Calculated properties

Formula	Symmetry	System	Method	Result
Pd8Au	#139	(100) facet, 16.5 Å thick film	DFT (r2SCAN)	specific surface energy 1.8 J/m2
RbK3Au2Sb2	#6	neutral V_Rb, periodic cell with 32 atoms	PBEsol+D3(BJ)	calculated largest energy gap near the Fermi level 0.881 eV; calculated electronic gap between occupied and empty levels 0.000 eV
3R-copper indium oxide	-	Pd_In, 1/7 substitution	DFT (r2SCAN)	total magnetization of the cell 1 μB; largest atomic spin magnetic moment 0.739 μB
ilmenite-type zinc metagermanate	#148	Mn_Ge, 1/8 substitution	DFT (PBEsol)	substitution energy E_sub 0.0 eV